We ran r2SCAN meta-GGA on LiAgF4 (space group C2/m) and found that its E_form is -1.9 eV atom⁻¹. We ran HSE06 hybrid DFT on trigonal MgAl₂H₈ (space group P3̄m1, #164) and found that its calculated bandgap is 5.8 eV. When tetragonal Ba₂MgAu₄Sb₃ (space group P4̄m2, #115) is calculated with r²SCAN+rVV10, the imaginary dielectric function ε2 (interband only) at 3 eV is 12 and the imaginary dielectric function ε2 (interband only) at 5 eV is 6.4. When monoclinic KThCl₅ (space group C2/c, #15) is calculated with r²SCAN+rVV10, the E_form is -2.4 eV atom⁻¹.